Crystal & System & Theory & Remark & ⁶⁷Zn C_Q [MHz] \\
\hline
underdense amorphous InGaZnO4 of density 5.24 g/cm³ & Zn atom (bonded to 4 O; 3.40 Å from the defect) (the lower in coupling of 2 such) at interstitial H (charge -1; as a hydroxyl; nearest metals Zn at 2.4 Å, Zn at 2.4 Å, Ga at 2.7 Å, In at 3.0 Å and Zn at 3.4 Å) & LAK on r²SCAN geometries & such values missed their lab check; a learned potential made the glass; metals trap two of the electrons, and in HSE06 such forms are almost never as stable as charge +1; includes a lasting rearrangement of the glass & -33.7 \\